Computed values

When CoFeWTiCaAs3 in P3m1 is calculated with r2SCAN meta-GGA, the E_f is -0.63 eV per atom.

When Ga2AgSi2As5 in P21 is calculated with r2SCAN meta-GGA, the E_f is -0.20 eV per atom.

When Ho5Si3C in P63/mcm is calculated with r2SCAN meta-GGA, the E_f is -0.74 eV per atom.

When Sn2Ba in P-3m1 is calculated with r2SCAN meta-GGA, the E_f is -0.70 eV per atom.

When Mg2ZnS3 in Cmc21 is calculated with HSEsol, the E_f is -1.37 eV per atom.

When PdNi3Tl4O14 in R-3m is calculated with r2SCAN+U, the E_f is -0.79 eV per atom.

We ran r2SCAN meta-GGA on In4CaSe7 in C2 and found that its E_f is -0.91 eV per atom.

When BePd2Si in P21 is calculated with r2SCAN meta-GGA, the E_f is -0.54 eV per atom.

We ran HSE06 hybrid DFT on Ta2Au3Cu3Se8 in C222 and found that its E_f is -0.55 eV per atom.

We ran r2SCAN meta-GGA on AgBiO2 in P21/m and found that its E_f is -0.85 eV per atom.

We ran r2SCAN+rVV10 on GaInPtCa2As3 in P-6m2 and found that its E_f is -0.87 eV per atom.

When Pt2PdHgS4 in P42/mmc is calculated with r2SCAN meta-GGA, the E_f is -0.37 eV per atom.